r2SCAN meta-GGA gives Zr$_{5}$FeBi$_{2}$ in Pbam a N(E$_{F}$) including spin-orbit coupling of 0.60 per eV per atom.
HSE06 hybrid DFT gives K$_{2}$CoBr$_{5}$ in I4mm a calculated bandgap energy of 0.60 eV.
r2SCAN meta-GGA predicts that PrNiSi$_{2}$ in Cmcm has a bulk modulus B of 120 GPa.
r2SCAN meta-GGA gives NdGeBO$_{5}$ in P2$_{1}$/c a second-order elastic constant C$_{44}$ of 70.1 GPa, a second-order elastic constant C$_{55}$ of 69.0 GPa, a second-order elastic constant C$_{66}$ of 73.2 GPa, a second-order elastic constant C$_{15}$ of -13.5 GPa, a second-order elastic constant C$_{25}$ of -2.0 GPa and a second-order elastic constant C$_{35}$ of -14.3 GPa.